DFT results

With r2SCAN, we obtain for neutral H at an interstitial site in In4NAs2Sb [R3m] (32-atom cell, μ_i = μ_i(pure element)) a formation energy of -1.52 eV. Calculations on the (100) surface plane of PdRbCsSe2 [Imm2] (7.6 Å thick film) with HISS yield a theoretical bandgap of 1.06 eV. Calculations on Al9CoRuMo [R3] with r2SCAN yield a largest atomic spin magnetic moment of 1.361 μB. Calculations on a sheet of YInSe3 [R3m] (1 layer) with HSE06+D3(BJ) yield a theoretical bandgap of 1.17 eV. Calculations on a neutral Mg vacancy (site 3 of 3) in AlInMg3O6 [R3m] (33-atom simulation cell) with WC yield a net magnetic moment of the simulation cell (spin only) of 2 μB and a largest atomic spin magnetic moment of 0.458 μB. Calculations on Se substituting for Te (6-fold site) in Nb3Te4 [P63/m] (1 in 16) with PBEsol yield a substitution energy of -0.77 eV. With r2SCAN-L, we obtain for a Zr substitutional on Ti (13-fold site) in In2FeTi6 [P-62m] (1 out of 18) a DOS within ~0.4 eV of E_F of 1.201 states/eV per atom. Calculations on a neutral Pd self-interstitial in In6Pd6Sr [C2/m] (26-atom cell, μ_i = μ_i(pure element)) with r2SCAN yield a formation energy of 0.60 eV. Calculations on a La substitutional on Lu (7-fold site) in TaLu3O7 [C2221] (1 out of 12) with HSE06 yield a substitution energy of 0.45 eV. Experiment gives Ge2As2Te5 (P-3m1) a = 4.084, c = 17.01 Å (trigonal). Calculations on Ge2As2Te5 [P-3m1] with r2SCAN+rVV10 yield an a-axis lattice constant of 4.115 Å and a lattice constant c of 16.88 Å. Calculations on a Sb substitutional on Te (site 1 of 4) in ordered Mg0.125Cd0.875Te [Fmm2] (1 out of 24) with HSE06 yield a theoretical width of the largest electronic gap close to E_F of 1.494 eV and a theoretical E_gap (HOMO-LUMO) of 0.000 eV. Experiment gives SnCdCu2Se4 (I-42m) a band gap of 0.94 eV (stannite, 300 K, direct, average or recommended value). Calculations on stannite SnCdCu2Se4 with HSE06 (remark: doubtful) yield a theoretical width of the largest electronic gap close to E_F of 0.682 eV.